compound & system & method & remark & effective correlation energy U (negative for negative-U behavior), charge state +1 [eV] \\
\hline
C on Si's site near the interface of SiO2 on the polar faces of 4H-SiC & 1.3 Å into the amorphous SiO2 from interface 2, the C face, (000-1), of 4H-SiC against SiO2, at a site bonded to 4 O & r2SCAN meta-GGA & one site in one model; the same calculation in HSE06 missed its lab check & 0.40 \\